{"compound": "gas-phase reaction SiCl3(CH2CH2CH3) + HOSiH2OSiH2OH → SiCl2(CH2CH2CH3)(OSiH2OSiH2OH) + HCl", "system": "path: proton relay through the neighboring OH; second reactant: a molecular model of a pair of neighbouring silanols; surface modeled: silica", "method": "ωB97M-V//ωB97X-D3(BJ)", "Eckart transmission coefficient for the highest-energy transition state at 100 °C": 1.1, "Eckart transmission coefficient for the highest-energy transition state at 200 °C": 1.1, "Eckart transmission coefficient for the highest-energy transition state at 300 °C": 1, "Eckart transmission coefficient for the highest-energy transition state at 400 °C": 1}
{"compound": "CF2 adsorbed at the fluorinated (0001) face of α-Al2O3, 15.3 bridging F per square nanometre", "system": "associative (non-dissociative) adsorption at 0.73 nm⁻²", "method": "ωB97M-V//r²SCAN+rVV10", "remark": "not checked against measurements", "adsorption energy, defined as E(adsorbate/surface) − E(surface) − E(free adsorbate) [eV]": -0.16}
{"compound": "a rearranged form of amorphous Si3N4 with NH2 and NH, after replacing 0.9 NH2 per nm² by Cl", "system": "1.16 nm² cell", "method": "rev-vdW-DF2//r²SCAN+rVV10", "remark": "one patch of a glass that a learned potential made", "vacuum level shift relative to the unmodified surface, referenced to the electrostatic potential deep in the slab [eV]": 0.16}
{"compound": "CuLa2Ge6", "space_group": "Amm2, #38", "system": "at the r2SCAN equilibrium geometry, lattice constants ordered b < a < c", "method": "HSE06", "product of bulk resistivity and electron mean free path for current along a, with constant mean free path [×10⁻¹⁶ Ω m²]": 22.9, "ρλ along the b axis at constant λ [×10⁻¹⁶ Ω m²]": 20.2, "c-axis ρ₀λ figure of merit in the constant-mean-free-path approximation [×10⁻¹⁶ Ω m²]": 50.0, "resistivity × mean free path (constant MFP, based on direction-averaged conductivity) [×10⁻¹⁶ Ω m²]": 26.5}
{"compound": "DB_As (back bonds to two Ga) near the interface between Al2O3 and (001)-oriented GaAs with As termination", "system": "0.7 Å into the GaAs from interface 1, the upper As-terminated (001) face of GaAs against Al2O3, total charge 0, reaction: As• + H2 → As-H + H", "method": "r2SCAN", "remark": "one path at one site in one model; a route with other bond changes is lower; the released atom ends up bonded, not free; only H's modes are counted; not checked against measurements", "ΔZPE of the forward barrier for H [eV]": -0.107, "ZPE correction to the forward barrier (D) [eV]": -0.076, "zero-point correction to the reverse barrier with hydrogen [eV]": -0.122, "zero-point contribution to the barrier of the back reaction with deuterium [eV]": -0.087, "ZPE correction to the reaction energy (H) [eV]": 0.015, "ZPE(final state) − ZPE(initial state), D isotope [eV]": 0.011}
{"compound": "α-cristobalite SiO2(101) with 4.9 single Si-OH groups per nm²", "system": "reaction O-H* + SiMe3Cl → O-SiMe2Cl* + CH4 (first ligand exchange), in-plane supercell area 1.63 nm²", "method": "ωB97M-V//r²SCAN+rVV10", "remark": "r2SCAN+rVV10 missed its lab check on barriers; a lower path may exist; other bonds change too", "activation energy from the adsorbed state [eV]": 2.00, "ΔE‡ measured from the infinitely separated reactants [eV]": 1.45, "reverse activation energy from the adsorbed products [eV]": 3.09, "overall reaction barrier, maximum energy rise from any state to a subsequent state, including product desorption [eV]": 2.00}
{"compound": "a-InGaZnO4:H_i", "system": "realization no. 1 of the 168-atom cell", "method": "HSE06 (relaxed in HSE06)", "remark": "a learned potential made the glass; not checked against measurements; the RPA puts such levels lower in energy", "(+1/-1) transition level below the conduction band minimum (most stable site for each charge state, hydride only for charge -1) [eV]": -0.77, "CTL (+1/-1) depth from the CBM, most stable site at each charge [eV]": -0.44}
{"compound": "reaction Ru(cod)(CO)* → Ru(cod)* + CO* on Ru(0001)", "system": "cod: 1,5-cyclooctadiene", "method": "RPBE//rev-vdW-DF2", "remark": "an earlier saddle may be higher", "Ea from the adsorbed reactant [eV]": 0.53}
{"compound": "Cu_W at the (112)[1-10] symmetric tilt grain boundary in C11b WSi2", "system": "one segregated atom for every 0.82 nm² of boundary", "method": "r2SCAN", "remark": "not checked against measurements", "Rice-Wang embrittlement energy per solute atom, signed negative for embrittlers and positive for cohesion enhancers, solute at its lowest-energy site on either fracture surface [eV]": -2.09, "change in the Griffith work of interfacial separation due to the solute (most stable site on either fracture surface) [J/m2]": -0.41, "surface binding energy of the solute with respect to a substitutional site in bulk WSi2, most stable site on either fracture surface, negative for binding [eV]": -2.61}
{"compound": "stepped Mo(110) surface with a single Ag adatom at a close-packed step", "method": "r²SCAN+rVV10", "remark": "the slab's magnetism may be an artefact", "energy at the lower step edge relative to the terrace [eV]": -0.467}
{"compound": "SrSnO3 with the perovskite structure", "system": "coherently strained (001) film, biaxial ε∥ = -1%, P21/m symmetry", "method": "PBEsol", "remark": "not checked against measurements", "lowest zone-centre optical mode frequency (20-atom cell, LO–TO splitting neglected) [1/cm]": 94, "maximum optical phonon frequency at Γ (20-atom cell, LO–TO splitting neglected) [1/cm]": 727}
{"compound": "TiN (100), bare", "system": "tricarbonyl(cycloheptatriene)molybdenum adsorbed on a full inhibitor layer of butanethiol (bound by BuSH → C4H9S* + ½ H2; 5.6 per nm²), in-plane cell area 1.78 nm²", "method": "r²SCAN+rVV10", "remark": "not checked against measurements; its electronic state is in doubt; the reference layer relaxed to a lower form", "energy of molecular adsorption, with negative values meaning bound [eV]": -0.45}